BaSrMgIn [F4̄3m], Zn_Mg defect, substitution level 1/8
functional: r2SCAN meta-GGA
unit-cell edge length a: 8.377 Å
average bond length at the dopant site (8 nearest neighbors): 3.526 Å
relative change in volume per atom: -1.060 %

Rb₂NiAs₂ [Cmcm]
functional: DFT (PBEsol)
unit-cell edge length a: 6.773 Å
unit-cell parameter b: 14.16 Å
c-axis lattice parameter: 5.855 Å
crystallographic density D_x: 4.490 g/cm^3
average nearest-neighbor distance ⟨d_NN⟩: 2.746 Å
smallest interatomic separation: 2.335 Å

HfSn₄Se₁₀ [P3̄m1], Te_Se defect (site 3 of 5), substitution level 1/30
functional: r²SCAN+D3(BJ)
unit-cell edge length a: 3.819 Å
c-axis lattice parameter: 31.30 Å
average bond length at the dopant site (3 nearest neighbors): 2.883 Å
relative change in volume per atom: 0.956 %

ZnCdTe₂ [R3m], Ag_Zn defect, substitution level 1/7
functional: r2SCAN meta-GGA
unit-cell edge length a: 4.475 Å
c-axis lattice parameter: 22.10 Å
average bond length at the dopant site (4 nearest neighbors): 2.786 Å
relative change in volume per atom: 0.357 %

AgAlSSe [I2₁2₁2₁], Ge_Al defect, substitution level 1/8
functional: r2SCAN meta-GGA
unit-cell edge length a: 5.770 Å
unit-cell parameter b: 5.979 Å
c-axis lattice parameter: 10.71 Å
average bond length at the dopant site (4 nearest neighbors): 2.467 Å
relative change in volume per atom: 1.172 %

wurtzite MgSe [P63mc], Bi substituting for Mg, 1 in 24
functional: HSE06 hybrid DFT
unit-cell edge length a: 4.251 Å
c-axis lattice parameter: 6.867 Å
average bond length at the dopant site (4 nearest neighbors): 2.946 Å
relative change in volume per atom: 1.853 %

Pt₂In₃ [P3̄m1]
functional: r2SCAN meta-GGA
unit-cell edge length a: 4.562 Å
c-axis lattice parameter: 5.580 Å
measured: a = 4.53, c = 5.51 Å (D5_13)

In₂Si₂O₇ [C2/m], Br_O defect (site 3 of 3), substitution level 1/28
functional: r2SCAN meta-GGA
unit-cell edge length a: 6.744 Å
unit-cell parameter b: 8.816 Å
c-axis lattice parameter: 4.753 Å
mean nearest-neighbor distance d_NN of the dopant site: 2.253 Å
relative change in volume per atom: 4.463 %

CaAg2SnS4 [I-42m]
functional: r2SCAN meta-GGA
unit-cell edge length a: 6.155 Å
c-axis lattice parameter: 10.82 Å

Cu2I3 [Cc]
functional: r2SCAN meta-GGA
unit-cell edge length a: 7.253 Å
unit-cell parameter b: 12.59 Å
c-axis lattice parameter: 7.187 Å
crystallographic density D_x: 5.433 g/cm^3
average nearest-neighbor distance ⟨d_NN⟩: 2.554 Å
β (conventional cell): 108.9 degrees

KMnCO₃F [P6̄c2]
functional: r2SCAN meta-GGA
remark: not the ground state
unit-cell edge length a: 5.117 Å
c-axis lattice parameter: 8.436 Å

V₃Mn₄Si [R3̄m], Nb_V defect (8-fold site), substitution level 1/12
functional: DFT (PBEsol)
unit-cell edge length a: 3.999 Å
c-axis lattice parameter: 19.74 Å
average bond length at the dopant site (8 nearest neighbors): 2.486 Å
relative change in volume per atom: 1.499 %

CuB₂C₈N₈, two-dimensional (2D) nanosheet
functional: HSE06 hybrid DFT
unit-cell edge length a: 7.188 Å
unit-cell parameter b: 13.30 Å
thickness between the outermost atoms: 9.871 Å

Co₄PtNi₁₅ [P4/mmm], Ga_Co defect (site 1 of 2), 12.5% Ga substitution
functional: DFT (PBEsol)
unit-cell edge length a: 3.505 Å
c-axis lattice parameter: 17.45 Å
average bond length at the dopant site (12 nearest neighbors): 2.482 Å
relative change in volume per atom: 0.503 %

Hf₇ZrN₈ [P1̄]
functional: r2SCAN meta-GGA
unit-cell edge length a: 3.204 Å
unit-cell parameter b: 7.166 Å
c-axis lattice parameter: 8.489 Å

Zn₃SSeTe [Pm]
functional: r2SCAN meta-GGA
unit-cell edge length a: 7.002 Å
unit-cell parameter b: 4.057 Å
c-axis lattice parameter: 9.906 Å